DFT results

[r2SCAN+rVV10] OH/H-terminated Si(100)-(2×1) (one of each per dimer, all OH on the same side of the dimer row), reaction O-H* + Ta(NMe2)5 → O-Ta(NMe2)4* + HNMe2 (first ligand exchange), 1.18 nm² cell: change in the cell's outward dipole (at the transition state, from the surface before the step) = 0.41 e Å, Hirshfeld charge of the reacting O atom (at the transition state) = -0.28 e, Hirshfeld charge of the reacting H atom (at the transition state) = 0.09 e, Hirshfeld charge of the reacting Ta atom (at the transition state) = 0.95 e, Hirshfeld charge of the reacting N atom (at the transition state) = -0.20 e, change in the cell's outward dipole (after the step, with any gaseous product gone, from the surface before the step) = 0.35 e Å
[r2SCAN+rVV10] Ge(110) with a single hydrogen atom chemisorbed on each first-layer germanium atom, etch step (*Ge)(*GeH)2Ge• + CCl4(g) → (*Ge)(*GeH)2GeCl + CCl3(g) (the dangling bond taking Cl from CCl4), 1.36 nm² cell: change in the cell's outward dipole (at the transition state, from the surface before the step) = -0.10 e Å, Hirshfeld charge of the reacting Ge atom (at the transition state) = 0.02 e, Hirshfeld charge of the reacting C atom (at the transition state) = 0.10 e, Hirshfeld charge of the reacting Cl atom (at the transition state) = -0.04 e, change in the cell's outward dipole (after the step, with any gaseous product gone, from the surface before the step) = -0.15 e Å
[r2SCAN+rVV10] α-cristobalite SiO2(101) with 4.9 single silanols per nm², etch step (*O)SiF3 + HF(g) + MeOH(g) → *OH + CH3OH(g) + SiF4(g) (HF breaking the last Si-O back bond, with MeOH as the proton's relay; once the site has reacted with 2 HF), 1.63 nm² cell: change in the cell's outward dipole (after the step, with any gaseous product gone, from the surface before the step) = 0.27 e Å
[r2SCAN+rVV10] β-Si3N4(0001) surface with 6.0 NH2/nm² and 6.0 NH/nm², reaction Ga-N-H* + TaCl5 → Ga-N-TaCl4* + HCl (next cycle's ligand exchange; following N-H* + GaMe3 → N-GaMe2* + CH4 and then N-GaMe2* + NH3 → N-GaMe(NH2)* + CH4 and then N-GaMe(NH2)* + NH3 → N-Ga(NH2)2* + CH4; the grafted Ga is bonded to one N and one NH2 of the surface), 1.50 nm² cell: change in the cell's outward dipole (after the step, with any gaseous product gone, from the surface before the step) = -1.44 e Å
[r2SCAN+rVV10] (2×1) Si0.5Ge0.5(100) with one fluorine atom chemisorbed on each atom of the surface dimers, etch step (*Ge)(*Si)(*SiF)GeF + HF(g) → (*Ge)(*Si)GeF2 + *SiHF (HF breaking the Ge-Si dimer bond), at the Ge that starts bonded to F at 1.75, Si at 2.40, Si at 2.47 and Ge at 2.44 Å, whose 2.47 Å bond breaks, 1.22 nm² cell (remark: one random arrangement of the alloy): change in the cell's outward dipole (at the transition state, from the surface before the step) = 0.15 e Å, Hirshfeld charge of the reacting Ge atom (at the transition state) = 0.28 e, Hirshfeld charge of the reacting Si atom (at the transition state) = 0.14 e, Hirshfeld charge of the reacting F atom (at the transition state) = -0.09 e, Hirshfeld charge of the reacting H atom (at the transition state) = 0.11 e, change in the cell's outward dipole (with the products adsorbed, from the surface before the step) = 0.07 e Å
[r2SCAN+rVV10] ZnO(10-10) (wurtzite, P6_3mc, clean surface), etch step NF3(g) → F (on 1 Zn) + F (on 2 Zn) + NF (on 1 O), with the surface's Zn-O formed, and Zn-O parted (NF3 breaking its N-F bond), 1.34 nm² cell: change in the cell's outward dipole (with the products adsorbed, from the surface before the step) = -0.50 e Å
[r2SCAN+rVV10] bare GaN(10-10), etch step (*N)2(*NH)GaF → the surface without it + GaF(g) (GaF leaving; once the site has reacted with 1 HF), 0.99 nm² cell: change in the cell's outward dipole (after the step, with any gaseous product gone, from the surface before the step) = 0.45 e Å
[r2SCAN+rVV10] otherwise uncovered AlAs(110), reaction CH3* + H* → CH4(g) (recombinative desorption) at two bonded surface atoms (Al-CH3 and As-H), 1.36 nm² cell: change in the cell's outward dipole (at the transition state, from the surface before the step) = 0.06 e Å, change in the cell's outward dipole (after the step, with any gaseous product gone, from the surface before the step) = -0.04 e Å
[r2SCAN+rVV10] bare m-HfO2(-111), reaction AlMe2(OiPr) → AlMe(OiPr)* + Me* (dissociative adsorption), 1.31 nm² cell: change in the cell's outward dipole (with the products adsorbed, from the surface before the step) = 0.05 e Å
[r2SCAN+rVV10] bare GaAs(110), etch step *Ga + *AsH2 + HCl(g) → *Ga-Cl + AsH3(g) (HCl turning AsH2 into AsH3; once the site has reacted with 2 HCl), 1.35 nm² cell: change in the cell's outward dipole (at the transition state, from the surface before the step) = -0.07 e Å, change in the cell's outward dipole (after the step, with any gaseous product gone, from the surface before the step) = -0.35 e Å
[r2SCAN+rVV10] dimer-reconstructed diamond(100)-(2×1) capped with one H per dimer atom, etch step (*C)2(*CH)CH + HCl(g) → (*C)2CHCl + *CH2 (HCl breaking the C-C dimer bond), 1.01 nm² cell (remark: the saddle covers only a later part of the step): change in the cell's outward dipole (at the transition state, from the surface before the step) = -0.95 e Å
[r2SCAN+rVV10] bare m-ZrO2(-111), reaction Ti(NMe2)4 → Ti(NMe2)3* + NMe2* (dissociative adsorption), 1.33 nm² cell: change in the cell's outward dipole (with the products adsorbed, from the surface before the step) = 0.75 e Å
[r2SCAN+rVV10] 4H-SiC(11-20):H surface, neutral O atom on C's site, 1.07 nm² cell (remark: the dopant has lost some of that site's bonds): change in the cell's outward dipole (with O in the third atomic layer, from the slab with O in the fifth atomic layer) = 0.10 e Å